Sc₂Cu₂Zn (#127); r²SCAN; lattice constant a: 7.024 Å; lattice constant c: 3.422 Å; density: 5.556 g/cm³; mean distance to the nearest neighbour: 2.600 Å; shortest distance between two atoms: 2.479 Å
Ba₂ZnSn (#11), antimony atom occupying a tin lattice site (SbSn), 1 in 8; vdW-DF-cx (remark: doubtful: it includes the strain energy of another functional's geometry); substitution energy: -0.74 eV
VW2CN2 (P3m1), neutral C vacancy, 24-atom cell; rSCAN; density of states within about 0.4 eV of the Fermi level: 0.376 states/eV per atom
HfZr4Se10 (C2/m), neutral Se vacancy (site 1 of 5), 30-atom cell; HSE06+D3(BJ); computed widest gap near the Fermi level: 0.763 eV; computed gap between filled and empty levels: 0.000 eV
Rh₂Co (#164), (101̄0) slab, 6.8 Å film; HSE06 (remark: doubtful: it includes the strain energy of another functional's geometry); surface energy: 1.98 J/m2
InGaS2 (P21/m), (010) surface, 11.0 Å film; HISS; computed smallest direct gap: 2.337 eV
Ta₂W₅MoN₈ (#1); OFR2; density of states within about 0.4 eV of the Fermi level: 0.450 states/eV per atom
MgY₂Cu₂ (#127), (100) slab, 3.8 Å film; HSE06; computed band gap: 0.00 eV